the reaction Pt(CH3C(O)CHC(CH2)O)* → Pt* + CH3C(O)CHC(CH2)O* on Si-terminated PtSi(011) (axes b < a < c) was studied in harmonic transition-state theory on rev-vdW-DF2 (remark: this method missed its lab check on barriers), where its log₁₀ of the forward rate constant k_f (s⁻¹) at 200 °C equals 9.8, its log₁₀ of the forward rate constant k_f (s⁻¹) at 300 °C equals 10.3, its log₁₀ of the forward rate constant k_f (s⁻¹) at 400 °C equals 10.6 and its log10 of the reverse rate constant in s⁻¹ at 300 °C, per site at unit coverages equals 9.3.
Within harmonic transition-state theory on rev-vdW-DF2, the formation of SiCl* and an adsorbed fluorine atom from SiClF* on silicon-terminated C49-type TiSi2(021) (Miller indices for a < c < b) (remark: this method missed its lab check on barriers) is found to have a log₁₀ of the forward rate constant k_f (s⁻¹) at 200 °C of 4.0, a log₁₀ of the forward rate constant k_f (s⁻¹) at 300 °C of 5.6, a log₁₀ of the forward rate constant k_f (s⁻¹) at 400 °C of 6.6 and a log10 of the reverse rate constant in s⁻¹ at 300 °C, per site at unit coverages of 3.8.